DFT results

Compound  System  Method  Remark  Result
Re_5 on single-layer MoS₂  minimum-energy configuration found, non-reacted with the surface  r²SCAN+rVV10  this method missed its lab check; the intact adatom is only metastable; rests on an intact structure that is metastable against reacting with the surface  energy required to detach a single atom from the cluster onto the bare surface as an isolated adatom 3.50 eV
amorphous InGaO_x (In/Ga = 3/1)  O atom (bonded to 3 In; 1.79 Å from the defect) at interstitial H (charge -1; as a hydroxyl; nearest metals In at 2.5 Å, In at 2.6 Å, In at 2.8 Å, In at 3.0 Å and In at 3.3 Å)  HSE06 on r²SCAN geometries  such values missed their lab check; a learned potential made the glass; it may ionize in a larger cell; metals trap two of the electrons, and in HSE06 such forms are almost never as stable as charge +1; the sign means little, as η is near 1  ¹⁷O C_Q -3.59 MHz